Simulation summary

- In3 Ti1 (I4/mmm, no. 139), (1 0 0) surface plane, t_film = 6.2 Å: r2SCAN average nearest-neighbor distance ⟨d_NN⟩ 2.979 Å, film thickness (nucleus to nucleus) 4.524 Å, minimum nearest-neighbour distance 2.817 Å
- Br3 Cs1 Cu1 Fr3 (Amm2, no. 38): HSE06 harmonic mean of the directional hole effective masses 1.902 m0, energy of mixing ΔE_mix (reference states: Fr4CuBr3 and Cs4CuBr3, both in space group Cmmm) 0.757 meV atom⁻¹